At the LDA level, TaSnSi2CGe3 (space group Cm) shows a near-Fermi-level density of states (DOS, window half-width ≈ 0.2 eV) of 0.325 states/eV per atom. At the GGA-PBEsol level, MoRu4Co (space group R3) (+1.6% biaxial strain in the (0001) plane) shows a near-Fermi-level density of states (DOS, window half-width ≈ 0.2 eV) of 1.178 states/eV per atom, an energy difference ΔE with respect to the unstrained lattice of 12.07 meV atom⁻¹ and an average in-plane stress (σxx + σyy)/2 (tensile > 0) of 8.919 GPa. At the OFR2 level, tetragonal Hf4CuZn (space group P4/mmm, No. 123) shows a near-Fermi-level density of states (DOS, window half-width ≈ 0.2 eV) of 0.661 states/eV per atom. According to WC, orthorhombic hafnium monoboride (space group Cmcm, No. 63) (lattice fixed to that of NbB) has a near-Fermi-level density of states (DOS, window half-width ≈ 0.2 eV) of 0.587 states/eV per atom and an avg. Fermi velocity vF of 4.167 10⁵ m/s. According to LDA, cubic WRu2Zn (space group Fm-3m, No. 225) (pressure: 10 GPa) has a near-Fermi-level density of states (DOS, window half-width ≈ 0.2 eV) of 0.162 states/eV per atom and an avg. Fermi velocity vF of 5.511 10⁵ m/s. At the LDA level, hexagonal SrZn2Ga3 (space group P6/mmm, No. 191) shows a near-Fermi-level density of states (DOS, window half-width ≈ 0.2 eV) of 0.337 states/eV per atom. According to rev-vdW-DF2, orthorhombic La2CuSi (space group Pmm2, No. 25) has a near-Fermi-level density of states (DOS, window half-width ≈ 0.2 eV) of 0.784 states/eV per atom and an avg. Fermi velocity vF of 2.647 10⁵ m/s. According to OFR2, GaAl3N3Sb (space group Amm2) has a near-Fermi-level density of states (DOS, window half-width ≈ 0.2 eV) of 0.144 states/eV per atom. At the GGA-PBEsol level, HfSnTe4 (space group C2/m) (remark: doubtful) shows a near-Fermi-level density of states (DOS, window half-width ≈ 0.2 eV) of 0.450 states/eV per atom. At the PBEsol+D3(BJ) level, InAlPSb (space group R3m) (-2.4% biaxial strain in the (0001) plane) shows a near-Fermi-level density of states (DOS, window half-width ≈ 0.2 eV) of 0.124 states/eV per atom. According to r2SCAN+rVV10, tetragonal Au2AgPdIn2 (space group P-4m2, No. 115) has a near-Fermi-level density of states (DOS, window half-width ≈ 0.2 eV) of 0.374 states/eV per atom. According to WC, orthorhombic hafnium monosilicide (space group Cmcm, No. 63) has a near-Fermi-level density of states (DOS, window half-width ≈ 0.2 eV) of 0.260 states/eV per atom. At the MS-B86bl level, tetragonal W2IrRu (space group I4/mmm, No. 139) shows a near-Fermi-level density of states (DOS, window half-width ≈ 0.2 eV) of 0.737 states/eV per atom and an avg. Fermi velocity vF of 6.131 10⁵ m/s. At the LDA (VWN) level, tetragonal PdNiGe (space group P4/nmm, No. 129) shows a near-Fermi-level density of states (DOS, window half-width ≈ 0.2 eV) of 0.170 states/eV per atom. At the TPSS level, Ge2C (space group I-4m2) shows a near-Fermi-level density of states (DOS, window half-width ≈ 0.2 eV) of 0.051 states/eV per atom. At the LDA level, tetragonal TiTaNb2N4 (space group P4mm, No. 99) (lattice fixed to that of HfTaNb2N4) shows a near-Fermi-level density of states (DOS, window half-width ≈ 0.2 eV) of 0.468 states/eV per atom. At the LDA level, trigonal diiron silicide (space group P-3m1, No. 164) (under biaxial strain of +0.5% in the (0001) plane) shows a near-Fermi-level density of states (DOS, window half-width ≈ 0.2 eV) of 0.687 states/eV per atom, a spin polarisation near the Fermi level of 32.22 %, a max. atomic spin moment ms of 2.370 Bohr magnetons, an energy difference ΔE with respect to the unstrained lattice of 0.858 meV atom⁻¹ and an average in-plane stress (σxx + σyy)/2 (tensile > 0) of 2.783 GPa. At the GGA-PBEsol level, orthorhombic MoIrGe (space group Imma, No. 74) shows a near-Fermi-level density of states (DOS, window half-width ≈ 0.2 eV) of 0.568 states/eV per atom, a Voigt–Reuss–Hill shear modulus of 81.57 GPa, a VRH-averaged elastic modulus E of 220.7 GPa, an isotropically averaged Drude plasma energy of 4.237 eV, a ρ0λ averaged over transport directions of 12.99 10⁻¹⁶ Ω m² and an isotropic Poisson ratio (VRH) of 0.353. According to TPSS, TiRuNiAl (space group P4mm) (on the lattice of TiRuRhAl) has a near-Fermi-level density of states (DOS, window half-width ≈ 0.2 eV) of 0.569 states/eV per atom and an avg. Fermi velocity vF of 2.937 10⁵ m/s. According to HSE, tetragonal LaAgN (space group P4/nmm, No. 129) has a near-Fermi-level density of states (DOS, window half-width ≈ 0.2 eV) of 0.154 states/eV per atom, a Voigt–Reuss–Hill shear modulus of 51.75 GPa, a VRH-averaged elastic modulus E of 130.0 GPa, an elastic stiffness constant C11 of 173.9 GPa, an elastic stiffness constant C12 of 69.91 GPa and an elastic stiffness constant C13 of 45.94 GPa. At the r2SCAN+SOC level, CuMo5 (space group Cmmm) shows a near-Fermi-level density of states (DOS, window half-width ≈ 0.2 eV) of 0.958 states/eV per atom. At the optPBE-vdW level, tetragonal Ag2ZnPbTe4 (space group I-42m, No. 121) (pressure: 3 GPa) shows a near-Fermi-level density of states (DOS, window half-width ≈ 0.2 eV) of 0.370 states/eV per atom. At the r2SCAN+SOC level, TaRu5Si4 (space group P4/mmm) (remark: doubtful) shows a near-Fermi-level density of states (DOS, window half-width ≈ 0.2 eV) of 0.306 states/eV per atom. According to sX-LDA, trigonal Zr3S4Te2 (space group P3m1, No. 156) has a near-Fermi-level density of states (DOS, window half-width ≈ 0.2 eV) of 0.188 states/eV per atom. At the GGA-PBEsol level, hexagonal SrMn2H6 (space group P6/mmm, No. 191) shows a near-Fermi-level density of states (DOS, window half-width ≈ 0.2 eV) of 0.403 states/eV per atom, a spin polarisation near the Fermi level of -58.65 %, a Voigt–Reuss–Hill shear modulus of 31.28 GPa, a VRH-averaged elastic modulus E of 79.27 GPa, a max. atomic spin moment ms of 2.618 Bohr magnetons and an isotropic Poisson ratio (VRH) of 0.267. According to vdW-DF2, orthorhombic BaScMg (space group Imma, No. 74) has a near-Fermi-level density of states (DOS, window half-width ≈ 0.2 eV) of 1.701 states/eV per atom. According to rVV10, trigonal TiV2S4Se2 (space group P-3m1, No. 164) has a near-Fermi-level density of states (DOS, window half-width ≈ 0.2 eV) of 0.408 states/eV per atom, a spin polarisation near the Fermi level of 19.78 %, a Voigt–Reuss–Hill shear modulus of 24.92 GPa, a VRH-averaged elastic modulus E of 61.39 GPa, an elastic stiffness constant C11 of 110.8 GPa and an elastic stiffness constant C12 of 14.95 GPa. According to HSE12s, cubic Gd3YO (space group Pm-3m, No. 221) (pressure: 0.5 GPa) has a near-Fermi-level density of states (DOS, window half-width ≈ 0.2 eV) of 0.558 states/eV per atom, a spin polarisation near the Fermi level of 30.61 % and a max. atomic spin moment ms of 7.303 Bohr magnetons. At the optB88-vdW level, orthorhombic Ti3Ir2ZnGa2Al (space group Amm2, No. 38) shows a near-Fermi-level density of states (DOS, window half-width ≈ 0.2 eV) of 0.774 states/eV per atom. At the rVV10 level, trigonal ZrPt2Se4Te2 (space group P3m1, No. 156) shows a near-Fermi-level density of states (DOS, window half-width ≈ 0.2 eV) of 0.256 states/eV per atom, a Voigt–Reuss–Hill shear modulus of 25.96 GPa, a VRH-averaged elastic modulus E of 65.24 GPa, an elastic stiffness constant C11 of 121.7 GPa, an elastic stiffness constant C12 of 36.74 GPa and an elastic stiffness constant C13 of 24.97 GPa. At the r2SCAN+rVV10 level, trigonal WNb2S2Se4 (space group P3m1, No. 156) shows a near-Fermi-level density of states (DOS, window half-width ≈ 0.2 eV) of 0.518 states/eV per atom. At the r²SCAN level, trigonal TaNbSi2C4 (space group P3m1, No. 156) ((10-10) plane strained biaxially by -4.5%, remaining dimensions unchanged) (remark: doubtful) shows a near-Fermi-level density of states (DOS, window half-width ≈ 0.2 eV) of 0.303 states/eV per atom.